Simulation summary

We ran PBE on the v_Y× defect in Li-Y-Bi compound Li3YBi2 (P-3m1, no. 164) (calculated in a cell of 36 atoms) and found that its mean outward shift of the defect site's first shell of neighbours is -0.090 Å and its largest shift of a host atom is 0.266 Å.